With r2SCAN meta-GGA, we obtain for Ni₃RuFeCa in P6/mmm, hexagonal (1/1 superlattice) a formation energy per atom of 0.0 eV per atom. With r2SCAN meta-GGA, we obtain for SnInNb₆ in P4̄m2, tetragonal (2/2 superlattice) a calculated density of 8.803 g/cc, an average nearest-neighbour interatomic distance of 2.721 Å, a unit-cell parameter a of 5.307 Å, a lattice parameter c of 10.60 Å, an average distance d_avg from Sn to the 12 nearest atoms of 2.965 Å and an average distance d_avg from In to the 12 nearest atoms of 2.965 Å. With WC, we obtain for AlZnY₂ in P4/mmm, tetragonal a DOS within ~0.4 eV of EF of 0.649 states/eV per atom. With r2SCAN meta-GGA, we obtain for Sc2CoNiZn2 in Pmma (2 + 2 superlattice) a formation energy per atom of -0.3 eV per atom. In the lab, AuAl2 (Fm-3m) shows a formation enthalpy of -30.2 kcal/mol (298 K). With optPBE-vdW, we obtain for purple plague (AuAl₂) a formation energy per atom of -0.5 eV per atom. With HSE06 hybrid DFT, we obtain for Ni3Cd in P63/mmc (remark: doubtful: the cell isn't fully relaxed) a V/N of 13 Å3/atom. Calculations on LiYbAg2SbP in P3m1 (1 + 1 superlattice) with DFT-LDA (remark: doubtful: it includes the strain energy of another functional's geometry) yield a formation energy per atom of -0.5 eV per atom. With DFT (PBEsol), we obtain for CoRuIrMgC in Pmm2, orthorhombic (4/4 superlattice) a calculated density of 10.62 g/cc, an average nearest-neighbour interatomic distance of 2.100 Å, a unit-cell parameter a of 3.753 Å, a unit-cell edge length b of 4.022 Å, a lattice parameter c of 16.10 Å and an average distance d_avg from Ru to the 2 nearest atoms of 2.001 Å.